Calculated properties

Crystal  Symmetry  Functional  Remark  Mixing enthalpy with respect to I4/mmm Au3SnSb2 and I4/mmm Au3SnBi2 [meV per atom]
BiSnAu3Sb  Cmcm, #63  TM  doubtful: it includes the strain energy of another functional's geometry  6.738